Calculated properties

Neutral hydrogen in an interstitial position in In2NAs in R3m (biaxial ε∥ = -2%, (0001) plane in the ordered lattice's basis, cell size 28 atoms) was studied in PBE+D3, where its density of electronic states g(E) within roughly 0.4 eV on either side of the Fermi level equals 0.224 states/eV per atom.
Within PBEsol, phosphorus replacing selenium in Mn2SSe in C2/m (+3.6% equibiaxial strain in (11-20) ∥ cubic {110}, replacing 1 in every 9) (remark: not the ground state) is found to have a density of electronic states g(E) within roughly 0.4 eV on either side of the Fermi level of 0.593 states/eV per atom, a spin polarization near EF of -15.60 %, a total magnetic moment per cell of 77.03 Bohr magnetons and a max. atomic spin moment ms of 3.892 Bohr magnetons.
Within LAK, tantalum replacing zirconium in ZrOsP (zirconium osmium phosphide) in P-62m (16.7% Ta doping) is found to have a density of electronic states g(E) within roughly 0.4 eV on either side of the Fermi level of 0.385 states/eV per atom.
Within r2SCAN, Li3Ag in P63/mmc is found to have a density of electronic states g(E) within roughly 0.4 eV on either side of the Fermi level of 0.323 states/eV per atom.
CsKBi2O6 in Fm-3m was studied in revPBE, where its density of electronic states g(E) within roughly 0.4 eV on either side of the Fermi level equals 0.513 states/eV per atom.
P substituting for Ge in Sn3SiGe4 in P-43m (12.5% P) was studied in r2SCAN, where its density of electronic states g(E) within roughly 0.4 eV on either side of the Fermi level equals 0.167 states/eV per atom.
Within PBE, O substituting for C in rock-salt HfC in Fm-3m (1 in 16) is found to have a density of electronic states g(E) within roughly 0.4 eV on either side of the Fermi level of 0.165 states/eV per atom.
Within optB88-vdW, the neutral sulfur vacancy (next to 1 As, 2 Cu and 1 Pt) in PtCuAsS2 in Cmc21 (30 atoms per supercell) (remark: doubtful: the average over energy may be far from the value at the Fermi level itself, and can even change the other way) is found to have a density of electronic states g(E) within roughly 0.4 eV on either side of the Fermi level of 0.260 states/eV per atom.
Magnesium replacing indium in Zr2InC (zirconium indium carbide) in P63/mmc ((0001) biaxial strain ε∥ = -3% (ordered-cell indexing), 25% Mg) was studied in WC, where its density of electronic states g(E) within roughly 0.4 eV on either side of the Fermi level equals 0.491 states/eV per atom.
Within RPBE, TaW2SnSe3S5 in P3m1 is found to have a density of electronic states g(E) within roughly 0.4 eV on either side of the Fermi level of 0.318 states/eV per atom.
Palladium replacing ruthenium in RuNiSi4 (ruthenium nickel silicide) in P4/mmm (1 of 4 replaced) was studied in r2SCAN, where its density of electronic states g(E) within roughly 0.4 eV on either side of the Fermi level equals 0.270 states/eV per atom.
Within r2SCAN+D3(BJ), a neutral H interstitial in CaN2 in I4/mmm (24-atom cell) is found to have a density of electronic states g(E) within roughly 0.4 eV on either side of the Fermi level of 0.438 states/eV per atom.
Li2AgAl in F-43m was studied in PBEsol, where its density of electronic states g(E) within roughly 0.4 eV on either side of the Fermi level equals 0.326 states/eV per atom.
The neutral germanium vacancy (site 1 of 2) in Si3CGe2 in P3m1 (24 atoms per supercell) was studied in PBE, where its density of electronic states g(E) within roughly 0.4 eV on either side of the Fermi level equals 0.233 states/eV per atom.
A neutral Ru-on-Cu antisite (13-fold site) in Ta6NbRu5Cu2 in Pm (28-atom cell) was studied in PBEsol, where its density of electronic states g(E) within roughly 0.4 eV on either side of the Fermi level equals 0.640 states/eV per atom.
Ti2Zr3Al intermetallic in R32 was studied in PBEsol, where its density of electronic states g(E) within roughly 0.4 eV on either side of the Fermi level equals 1.199 states/eV per atom.